DFT (r2SCAN) predicts that zinc-blende AlAs has a theoretical density of 3.70 g/cm³, an energy relative to the most stable decomposition products of -626 meV/atom and a crystal binding energy relative to isolated atoms of 3.86 eV atom⁻¹. When it is measured, the density is 3.732 g/cm³ (sphalerite, 293 K, X-ray density) and the cohesive energy is 178.1 kcal/mol (atomization energy per formula unit).

evGW0 gives InGeSe (R-3m) a calculated bandgap of 0.87 eV.

hybrid DFT (HSE06) gives CsMg<sub>4</sub>P<sub>3</sub> (R-3m) a calculated lowest direct bandgap of 2.09 eV and a calculated E<sub>gap</sub> with SO coupling of 1.80 eV.

DFT (r2SCAN) gives Pd<sub>7</sub>TlGe<sub>2</sub> (I4/mmm) an average volume per atom of 16.4 A^3/atom.